First-principles data

Within RPBE, B2 nickel monoaluminide(110) surface (remark: on (110), next to Al and Ni) is found to have a RPBE dissociative adsorption energy of H2 (adjacent fragments) of -0.18 eV.
cubic sodium oxide(111) surface [#225] was studied in RPBE (remark: on (111), next to Na and O), where its RPBE dissociative adsorption energy of H2 (adjacent fragments) equals -0.58 eV.
Within RPBE, tetragonal ZrZnGa2(111) surface [#123] (remark: on (111), next to Ga, Zn and Zr) is found to have a RPBE dissociative adsorption energy of H2 (adjacent fragments) of -0.14 eV.
Within RPBE, cubic Ti2Co21B6(111) surface [#225] (remark: on the Co side of (111), next to Co) is found to have a RPBE dissociative adsorption energy of H2 (adjacent fragments) of -0.75 eV.
Within RPBE, the (110) surface of Mg8Zr [I4/mmm] (remark: on (110), next to Mg) is found to have a RPBE dissociative adsorption energy of H2 (adjacent fragments) of 0.06 eV.
Within RPBE, trigonal W2AlSi3(0001) surface [#151] (remark: on the WSi2 side of (0001), next to W) is found to have a RPBE dissociative adsorption energy of H2 (adjacent fragments) of -0.57 eV.
orthorhombic NaLiAu2Ge2(011) surface [#44] was studied in RPBE (remark: on the LiGe side of (011), next to Ge), where its RPBE dissociative adsorption energy of H2 (adjacent fragments) equals 0.07 eV.
hexagonal DyEr3(0001) surface [#194] was studied in RPBE (remark: on (0001), next to Dy and Er), where its RPBE dissociative adsorption energy of H2 (adjacent fragments) equals -1.75 eV.